DFT results

Compound & Space group & Functional & Volume [A^3/atom] \\
\hline
ordered Ta$_{0.75}$Nb$_{0.25}$ & Cmmm, No. 65 & PET-OMAD-S (machine-learned potential) & 17.6 \\
SnSi$_{2}$S$_{6}$ & C2, No. 5 & PBE+D3 & 23.6 \\